Computed values

crystal; symmetry; case; functional; remark; hole mass (harmonic mean over directions) [m_e]
CuPb2TeO6; I4/m; +2% isotropic strain within the (001) plane; PBEsol; doubtful: the gap is so narrow that the bands may be inverted; 1.033
alpha-PbO2-type GeO2; Pbcn; -; r²SCAN+rVV10; -; 0.922
SnGeS3Se; P1; +1.5% biaxial strain in the (001) plane; r2SCAN; doubtful; 0.664
CrMg2SO8; Amm2; -; PBEsol; doubtful; 1.881
Zr3HfO8; P-42m; -1% isotropic strain within the (110) plane; PBE; doubtful; 1.535
Mg6S4TeSe; R3; -; PBEsol; -; 0.733
AlInCdO4; R3m; -; LAK; doubtful; 3.138
InGaO3; R32; under uniaxial strain of +1.5% in the [0001] direction; PBEsol; doubtful; 2.350